Calculated properties

* Y2PdAuAl4 [Amm2], (010) slab, 10.9 Å thin film: r2SCAN+rVV10 density of states within about 0.2 eV of the Fermi energy 0.370 states/eV per atom
* GaAlBAs3 [Imm2], neutral vacant Ga site (VGa), calculated in a cell of 54 atoms: v2-sregTM calculated widest band gap in the vicinity of the Fermi level 0.545 eV, calculated energy separation between the highest filled and lowest empty states 0.000 eV
* V2Ru [P-3m1], (0001) slab, 13.3 Å thin film: HSE12s density of states within about 0.2 eV of the Fermi energy 0.575 states/eV per atom
* Ge3Se2Te [P21/m], (010) slab, 8.1 Å thin film: DFT (r2SCAN) conduction band minimum below the vacuum level 4.2 eV